DFT results

InGaZnO₄ [No. 160], (112̄0) surface plane, film thickness 8.2 Å by HSE06 -> ionization potential 7.11 eV
alpha-MoO₃ [No. 62], 2D slab, 1-layer-thick film by PBE0@PBE -> ionization potential 9.95 eV [expt.: MoO3 (Pnma): ionisation energy 9.5 eV]